Simulation summary

When a carbon-on-oxygen substitution in alpha-alumina (charge -1, spin 1/2, about C2 symmetry, nucleus: Al with 5 O at 1.87 to 2.10 Å and 1 C at 1.96 Å, 1.96 Å from the atom with the most spin, mean of 2 alike) is calculated with PBEsol on HSE06 geometries, the quadrupole coupling constant C$_{Q}$(²⁷Al) is -11.4 MHz and the ∫(ρ↑ − ρ↓) dV over the atom's Voronoi cell is 0.030 electrons.

When an arsenic-on-nitrogen substitution in wurtzite aluminum nitride (charge +3, spin 1/2, about C1 symmetry, nucleus: Al with 3 N at 1.83 to 1.84 Å and 1 As at 2.53 Å, 2.53 Å from the atom with the most spin) is calculated with r2SCAN on HSE06 geometries, the quadrupole coupling constant C$_{Q}$(²⁷Al) is 21.4 MHz and the ∫(ρ↑ − ρ↓) dV over the atom's Voronoi cell is 0.063 electrons.